DFT results

compound, system, functional, remark, result
an isolated pair of neutral S and Ca atoms, "lowest electronic state found, head-on collision, by centre-of-mass energy", scalar-relativistic CCSD(T), "not checked against measurements; less sure, as one determinant describes the pair poorly", distance of closest approach at 30 eV 1.238 Å
single gas-phase pair of neutral As and Pd atoms, "lowest state found, head-on (180° c.m. scattering), c.m. energies", scalar-relativistic MP2, not checked against measurements, distance of closest approach at 1 eV 1.769 Å; distance of closest approach at 3 eV 1.690 Å; distance of closest approach at 10 eV 1.540 Å; distance of closest approach at 30 eV 1.347 Å; distance of closest approach at 100 eV 1.107 Å; distance of closest approach at 300 eV 0.879 Å
single gas-phase pair of neutral Fe and I atoms, "lowest state found, head-on (180° c.m. scattering), c.m. energies", scalar-relativistic ωB97M-V, not checked against measurements, distance of closest approach at 1000 eV 0.621 Å; distance of closest approach at 3000 eV 0.446 Å
an isolated pair of neutral Al and Br atoms, "lowest electronic state found, head-on collision, by centre-of-mass energy", scalar-relativistic ωB97M-V, not checked against measurements, distance of closest approach at 1000 eV 0.4889 Å; distance of closest approach at 3000 eV 0.3205 Å
single gas-phase pair of neutral C and V atoms, "lowest state found, head-on (180° c.m. scattering), c.m. energies", scalar-relativistic r2SCAN, not checked against measurements; r2SCAN's free V atom has a configuration that isn't the lowest in CCSD(T), distance of closest approach at 1 eV 1.214 Å; distance of closest approach at 3 eV 1.164 Å; distance of closest approach at 10 eV 1.053 Å; distance of closest approach at 30 eV 0.900 Å; distance of closest approach at 100 eV 0.704 Å; distance of closest approach at 300 eV 0.522 Å
single gas-phase pair of neutral As and Zr atoms, "lowest state found, head-on (180° c.m. scattering), c.m. energies", scalar-relativistic Hartree-Fock, not checked against measurements, distance of closest approach at 1000 eV 0.620 Å; distance of closest approach at 3000 eV 0.4402 Å
single gas-phase pair of neutral C and Ar atoms, "lowest state found, head-on (180° c.m. scattering), c.m. energies", scalar-relativistic LDA, not checked against measurements, distance of closest approach at 1 eV 1.581 Å; distance of closest approach at 3 eV 1.397 Å; distance of closest approach at 10 eV 1.170 Å; distance of closest approach at 30 eV 0.964 Å; distance of closest approach at 100 eV 0.737 Å; distance of closest approach at 300 eV 0.507 Å
an isolated pair of neutral Rb and Sb atoms, "lowest electronic state found, head-on collision, by centre-of-mass energy", scalar-relativistic CCSD(T), not checked against measurements, distance of closest approach at 1000 eV 0.692 Å; distance of closest approach at 3000 eV 0.4853 Å